Computed values

## Bi2Zn3O6 (I-43m, no. 217), gap: G0W0
the Bethe-Salpeter equation (on r2SCAN's bands, from G0W0's gap), with any spin-orbit correction results
spin-orbit-corrected transition energy of the lowest dipole-allowed exciton: 4.04 eV

## CaC2-type barium peroxide
derived from the Bethe-Salpeter equation (on r2SCAN's bands, from G0W0's gap), with any spin-orbit correction results
spin-orbit-corrected transition energy of the lowest dipole-allowed exciton: 4.13 eV

## (BF3)(SeOF2)(CF4)2 (P1, no. 1), gap: G0W0
derived from HSE06, and from the Bethe-Salpeter equation (on r2SCAN's bands, from G0W0's gap), with any spin-orbit correction results
spin-orbit-corrected transition energy of the lowest dipole-allowed exciton: 7.23 eV

## HfTi2SnO7 (Cm), gap: G0W0
derived from HSE06, and from the Bethe-Salpeter equation (on r2SCAN's bands, from G0W0's gap), with any spin-orbit correction results
spin-orbit-corrected transition energy of the lowest dipole-allowed exciton: 3.17 eV

## KCa3GaAl2Ge3O14 (Cm, no. 8), gap: G0W0
derived from HSE06, and from the Bethe-Salpeter equation (on r2SCAN's bands, from G0W0's gap), with any spin-orbit correction results
spin-orbit-corrected transition energy of the lowest dipole-allowed exciton: 5.43 eV